We ran RPBE//r²SCAN+rVV10 on the ligand transfer F* + SiCl4 → Cl* + SiFCl3, which hands Cl to a top Ga atom (originally bonded to 5 F) on GaF3(01-12) (5-fold-coordinated site) (simulation cell with a 2.01 nm² cross-section parallel to the surface) (remark: not checked against measurements) and found that its energy of the most strongly bound state found relative to the separated reactants is -0.48 eV and its ΔE (most strongly bound state found → separated products) is -0.11 eV. We ran ωB97M-V//r²SCAN+rVV10 on the ligand transfer F* + HI → I* + HF, which hands I to a top Al atom (originally bonded to 2 O and 2 F) on fluorinated α-Al2O3(0001), with 10.2 F per nm² (1.37 nm² cell) (remark: not checked against measurements; the starting site has a lower form) and found that its energy of the most strongly bound state found relative to the separated reactants is -0.55 eV and its ΔE (most strongly bound state found → separated products) is 0.79 eV.